First-principles data

slab model of the tetragonal HfO2 (112) surface (P42/nmc, free-standing, 8 cation layers), +1.5% biaxially strained bare slab, indexed to a 3.6 × 3.6 × 5.2 Å cell | r²SCAN on r²SCAN+rVV10 geometries (remark: not checked against measurements) | parent-crystal energy at the film's strain, referenced to the bulk monoclinic P21/c phase at zero strain 156.4 meV per cation
a free-standing (110) film of 6 cation layers cut from tetragonal (P42/nmc) Hf0.5Zr0.5O2, indexed on a 3.6 × 3.6 × 5.2 Å cell, Hf and Zr in alternate planes, at -1.5% biaxial strain, bare | r²SCAN on r²SCAN+rVV10 geometries (remark: not checked against measurements) | parent-crystal energy at the film's strain, referenced to the bulk monoclinic P21/c phase at zero strain 144.7 meV per cation
vacuum-separated ZrO2 (100) slab containing 6 cation planes and constructed from the nonpolar orthorhombic structure (space group Pbcn), +1.5% biaxially strained bare slab, indexed to a 5.0 × 5.6 × 5.2 Å cell | r²SCAN on r²SCAN+rVV10 geometries (remark: not checked against measurements) | parent-crystal energy at the film's strain, referenced to the bulk monoclinic P21/c phase at zero strain 122.3 meV per cation